Computed values

gas-phase reaction MoH2Cp2 + Si(OOH)(OSiH3)3 → MoH(OOSi(OSiH3)3)Cp2 + H2, second reactant: a molecular model of a hydroperoxide; surface modeled: silica
functional: ωB97X-D3(BJ)
r(Mo–H) of the reacting bond in the first reactant: 1.67 Å
Mo–H Mayer bond order in the first reactant (reacting bond): 0.84
Hirshfeld charge q_Mo in reactant 1: 0.35 e
bond distance d(H–O) (reactant 2, reacting bond): 0.97 Å
MBO(H–O) for the reacting bond in the second reactant: 0.96